{"formula": "freestanding (010)-oriented ZrO₂ thin film 6 cation layers thick, cut from the ferroelectric orthorhombic Pca2_1 phase", "case": "P ∥ c, bare 2×1 surface cell (54 Å²), 1 Ti_Zr in the middle of the film", "xc": "one-shot HSE06 on r²SCAN+rVV10 orbitals and geometries", "remark": "not checked against measurements", "dopant solution energy (rutile TiO₂ consumed, monoclinic ZrO₂ formed) [eV per Ti]": 0.123}